{"compound": "Ca₄P₆O₁₉", "space_group": "P1̄, no. 2", "system": "carbon-for-oxygen substitution, site 2i at 0.39 0.73 0.72", "method": "DD-RSH-CAM", "double donor level (2+/1+) above Ev [eV]": 4.08, "double donor level (2+/1+) below Ec [eV]": 6.05, "donor level (1+/0) above Ev [eV]": 4.50, "donor ionization energy (1+/0) [eV]": 5.63, "acceptor ionization energy (0/1-) [eV]": 4.92, "acceptor level (0/1-) below Ec [eV]": 5.21}
{"compound": "LaPdSbO₆", "space_group": "P312, no. 149", "system": "zirconium-for-lanthanum substitution", "method": "DD-RSH-CAM", "donor level (1+/0) above Ev [eV]": 2.82, "donor ionization energy (1+/0) [eV]": 2.06}
{"compound": "YVO₄ (yttrium orthovanadate)", "space_group": "Cmcm, no. 63", "system": "molybdenum-for-vanadium substitution", "method": "DD-RSH-CAM", "remark": "further charges may be stable", "donor level (1+/0) above Ev [eV]": 5.10, "donor ionization energy (1+/0) [eV]": 1.70, "acceptor ionization energy (0/1-) [eV]": 6.34, "acceptor level (0/1-) below Ec [eV]": 0.47}
{"compound": "MgB₄ (magnesium tetraboride)", "space_group": "Pnma, no. 62", "system": "missing boron atom, site 8d at 0.13 0.06 0.44", "method": "r2SCAN with HSE06 band edges", "remark": "further charges may be stable", "double acceptor level (1-/2-) above Ev [eV]": 0.41, "double acceptor level (1-/2-) below Ec [eV]": 0.27}
{"compound": "hexagonal lanthanum oxide", "space_group": "P3̄m1, no. 164", "system": "nitrogen–hydrogen defect pair (N_{O}–Hᵢ)", "method": "PBE0", "transition level (0/2-) above Ev [eV]": 4.49}
{"compound": "Mg2In2Se5", "space_group": "P-3m1", "system": "interstitial H", "method": "hybrid DFT (HSE06)", "remark": "further charges may be stable", "transition level (1+/1-) above Ev [eV]": 1.37, "transition level (1+/1-) below Ec [eV]": 0.08}
{"compound": "HfTiO4", "space_group": "I-4m2", "system": "O vacancy, site 4e at 0 0 0.21", "method": "r2SCAN with HSE06 band edges", "remark": "further charges may be stable; By its imaginary polar vibration the perfect crystal would distort at 0 K, and these numbers are for the undistorted form", "double donor level (2+/1+) above Ev [eV]": 3.48, "double donor level (2+/1+) below Ec [eV]": 0.28}
{"compound": "Zr₃SiO₈", "space_group": "I4̄2m, no. 121", "system": "niobium-for-zirconium substitution, site 4d at 0 0.5 0.25", "method": "DD-RSH-CAM", "donor level (1+/0) above Ev [eV]": 4.23, "donor ionization energy (1+/0) [eV]": 2.52, "acceptor ionization energy (0/1-) [eV]": 4.91, "acceptor level (0/1-) below Ec [eV]": 1.84}
{"compound": "α-calcium pentafluoroaluminate", "space_group": "C2/c, no. 15", "system": "hydrogen interstitial defect", "method": "DD-RSH-CAM", "transition level (1+/1-) above Ev [eV]": 10.03, "transition level (1+/1-) below Ec [eV]": 4.34}
{"compound": "AgI₃O₈", "space_group": "Pnc2, no. 30", "system": "missing oxygen atom, site 4c at 0.08 0.25 0.41", "method": "hybrid DFT (HSE06)", "remark": "further charges may be stable", "transition level (2+/0) above Ev [eV]": 1.16, "transition level (2+/0) below Ec [eV]": 2.57}
{"compound": "Mg2NbN3", "space_group": "C2/c", "system": "Mg on Nb's site", "method": "r2SCAN with HSE06 band edges", "triple acceptor level (2-/3-) above Ev [eV]": 0.99, "triple acceptor level (2-/3-) below Ec [eV]": 1.31}
{"compound": "HfZrO₄ (HZO)", "space_group": "Pc, no. 7", "system": "tantalum–vacancy defect pair (Ta_{Hf}–v_{Zr}), an ordered alloy", "method": "PBE0", "remark": "Ta_Hf–v_Zr(+1) can rearrange into a lower defect; the host may rearrange around Ta_Hf–v_Zr(+1); the host may rearrange around Ta_Hf–v_Zr(0); Ta_Hf–v_Zr can rearrange into a lower defect", "donor level (1+/0) above Ev [eV]": 1.71}
{"compound": "Ho2Si4CN6", "space_group": "P21/c", "system": "P on Si's site, site 4e at 0.5 0.52 0.25", "method": "r2SCAN with HSE06 band edges", "remark": "further charges may be stable; 4f levels left out", "transition level (1+/1-) above Ev [eV]": 4.05, "transition level (1+/1-) below Ec [eV]": 0.38}
{"compound": "4H-silicon carbide", "system": "phosphorus interstitial defect", "method": "r2SCAN with HSE06 band edges", "remark": "further charges may be stable", "transition level (3+/1+) above Ev [eV]": 1.10, "transition level (3+/1+) below Ec [eV]": 2.04, "transition level (1+/1-) above Ev [eV]": 2.29, "transition level (1+/1-) below Ec [eV]": 0.85}
{"compound": "C10H14Cu2I2N4Se2", "space_group": "P21/c", "system": "I vacancy", "method": "hybrid DFT (HSE06)", "donor level (1+/0) above Ev [eV]": 2.15, "donor ionization energy (1+/0) [eV]": 1.40, "acceptor ionization energy (0/1-) [eV]": 2.68, "acceptor level (0/1-) below Ec [eV]": 0.87}
{"compound": "CuPt-ordered Ga2AsP", "space_group": "R3m", "system": "P on Ga's site, site 3a at 0 0 0", "method": "r2SCAN with HSE06 band edges", "double donor level (2+/1+) above Ev [eV]": 0.85, "double donor level (2+/1+) below Ec [eV]": 1.00, "donor level (1+/0) above Ev [eV]": 1.02, "donor ionization energy (1+/0) [eV]": 0.84, "acceptor ionization energy (0/1-) [eV]": 1.70, "acceptor level (0/1-) below Ec [eV]": 0.16}